Co6PdPt in P4/mmm, no. 123; LDA; density of states within about 0.2 eV of the Fermi level 1.161 states/eV per atom; spin polarisation near the Fermi level -70.56 %; largest spin moment on one atom 1.809 μB